First-principles data

monoclinic Ta$_3$MnO$_8$ [Cm] by r²SCAN (remark: not the ground state) -> volume 14 Å³ per atom
triclinic C$_6$H$_2$B$_2$Cl$_2$Se$_4$ [P$\bar{1}$] by rVV10 -> formation energy -0.1 eV per atom